rev-vdW-DF2 run on hexagonal cadmium sulphide finished: E_f = -0.7 eV/atom [experiment: formation enthalpy -144 kJ/mol (298 K)]
r2SCAN+D3 run on cubic cadmium indium sulfide finished: E_f = -0.8 eV/atom